Calculated properties

Formula & Symmetry & System & Method & Remark & Result \\
\hline
rutile TiO2 with 1 Zn for Ti and 1 interstitial Zn in 16 formula units & - & lowest arrangement found, stress-free, space group Cm & DD-PBE0 on r²SCAN+rVV10 geometries & not checked against measurements; the rutile cell can't hold a distortion that may lower it & calculated electronic band gap 3.09 eV \\
4H-SiC & P63mc, hexagonal & C_Si–C_i, 4H polytype, charge +1, spin 1/2, on the quasi-cubic site of Si, about Cs symmetry, nucleus: Si with 4 C at 1.87 to 1.89 Å, 2.75 Å from the atom with the most spin, mean of 2 alike & r²SCAN on HSE06 geometries & - & ∫(ρ↑ − ρ↓) dV over the atom's Voronoi cell 0.029 electrons \\
Ti-O bond breaking by HF(aq) in TiO2 modeled as a TiF3-OTi(OH)3 cluster & - & 3 additional explicit water molecules, 1 M etchant, pathway in which the metal first binds the incoming group & PBE0-D3(BJ)/SMD//B3LYP-D4 & this method missed its lab check; the metal has fewer neighbors than in many solids, so may react far more easily than its film; the metal may hold too few waters; ωB97M-V's barriers on metals are below measured ones; forms with a further bridge, which can be much lower, were left out & log10 of the reaction rate per bond in 1/s from the Eyring equation at 25 °C with 1 M etchant 4.1 \\
gas-phase dissociative ionization e⁻ + SnEtCl3 → SnEtCl2 + Cl⁺ + 2 e⁻ & - & - & CCSD(T)//ωB97X-D3(BJ) & not checked against measurements & thermodynamic threshold energy at 0 K 16.67 eV \\
otherwise unpassivated InAs(110) surface & - & reaction Cl* → Cl(g) (desorption of a radical) at a surface In atom, next to an unterminated As atom, 1.57 nm² supercell & r²SCAN+rVV10 & not checked against measurements & desorption energy, ΔE_des 2.53 eV \\
SiO2-covered Si(001) (model #3) & - & O atom (bonded to 2 Si at 1.64 to 1.65 Å with an angle of 142°; 2.3 Å from the defect's centre; 0.1 Å into the Si from the interface) at a regular Si-Si bond with added O (charge 0; 1.5 Å into the Si from the interface) in a stack & PBEsol ΔSCF on HSE06 geometries & atoms' shifts narrowly missed their lab check; one small model of the interface; includes this model's interface dipole & ΔBE(O 1s) vs. the interior mean of defect-free amorphous SiO2 -1.01 eV; initial-state contribution to the O 1s core-level shift relative to the mean line position inside defect-free amorphous SiO2 0.22 eV; final-state contribution to the O 1s core-level shift relative to the mean line inside defect-free amorphous SiO2 -1.23 eV \\
interstitial O near the interface in model 2 of a-SiO2 on a-InGaZnO4 & - & 1.1 Å deep in the a-SiO2 layer measured from interface 2, with bonds to 1 In and 1 O when charged +1, and to 3 In when charged -2 & r2SCAN meta-GGA & one site in one model; the glass itself may hold the carrier; includes a wider rearrangement of the stack; the defect moves or rebonds away from this site; the same calculation in HSE06 missed its lab check & thermodynamic charge-state transition energy (0/-2) measured from the valence band top of amorphous InGaZnO4 0.89 eV \\
niobium adatom on palladium (100) & - & - & transition-state theory on RPBE with PBEsol's prefactor & the same calculation in r2SCAN+rVV10 missed its lab check on barriers; the adatom is metastable, as it's lower once it enters or rearranges the surface; the program warned about an electronic state; the slab's magnetism may be an artefact & k_hop per path along the easiest direction (T = 25 °C) 6e-18 s⁻¹; k_hop per path along the easiest direction (T = 100 °C) 5.9e-12 s⁻¹; k_hop per path along the easiest direction (T = 250 °C) 4e-05 s⁻¹; k_hop per path along the easiest direction (T = 400 °C) 0.25 s⁻¹ \\
Cl2 on the pristine bixbyite Y2O3 (111) surface & - & intact molecule, surface coverage 0.52 nm^-2 & RPBE-D3//r²SCAN+rVV10 & not checked against measurements; at best metastable, as a reacted form is lower in r2SCAN+rVV10 & E_ads (negative for stable adsorption) -0.87 eV \\
interstitial F in amorphous In-Ga-Zn oxide (In:Ga:Zn = 1:3:2) & - & mean over sites & DD-PBE0 + transition-state theory with r²SCAN prefactors & a learned potential made the glass; not checked against measurements; a lower hop is often missed; one hop doesn't show how mobile it is & log₁₀ of the minimum-barrier F site-to-site hop rate (per s), charge -1, at 100 °C -2.7; log₁₀ of the minimum-barrier F site-to-site hop rate (per s), charge -1, at 250 °C 1.8; log₁₀ of the minimum-barrier F site-to-site hop rate (per s), charge -1, at 400 °C 4.3 \\
bilayer of α-In2Se3-type Ga2S3 (fourfold side up) on α-In2Se3-type Ga2S3 (fourfold side down) sliding from AbBcA BcAaB to AbBcA CaBbC stacking & - & atomic planes listed from the bottom, A/B/C for anions and a/b/c for cations & rev-vdW-DF2 & not checked against measurements & peak interlayer shear stress (out of AbBcA BcAaB stacking) 390 MPa \\
Si substituting for Al at the coincidence interface of IrAl(110) with Ta-terminated WC-type TaN(0001) & - & most stable site, one solute atom per 1.14 nm², matched at 9:16 surface cells, rotated by 5.9°, TaN strained by -0.4% and -4.2% & r2SCAN meta-GGA & an idealized interface, with no sites tried inside the TaN & closest Si-Ir separation at the solute atom 2.45 angstrom; closest Si-Ta separation at the solute atom 2.66 angstrom; closest Si-Al separation at the solute atom 2.97 angstrom; q_Bader of the Si solute 0.75 e; Hirshfeld magnetic moment of the silicon solute 0.00 Bohr magnetons; V_Voronoi of the Si solute 13.8 Å^3 \\